Calculated properties

formula & space group & system & method & remark & defect formation energy at the valence band maximum (q = +2) [eV] & defect formation energy at the valence band maximum (q = +1) [eV] & defect formation energy at the valence band maximum (q = 0) [eV] \\
\hline
Ta$_3$LaO$_9$ & P2$_1$/m & V$_{\mathrm{O}}$ defect, Wyckoff position 2e (0.08, 0.25, 0.99), at the chemical potential limit most favorable to the defect & r²SCAN with HSE06 band edges & further charges may be stable; By its imaginary polar vibration the perfect crystal would distort at 0 K, and these numbers are for the undistorted form & -7.23 & -2.59 & 2.06 \\